{"formula": "TiGa3 on SiGe(001)", "xc": "r²SCAN", "interface energy [J/m²]": 1.09}
{"formula": "ZrIr2/AlAs (110) contact", "xc": "r²SCAN", "interface energy [J/m²]": 0.69}